Mo2SSe3 [P-6m2], -1% biaxial strain in the (0001) plane; GFN1-xTB (tight binding) (remark: doubtful: it relaxed to a cell whose proportions differ from the given one's by over 8%); electron effective mass: 1.79 m₀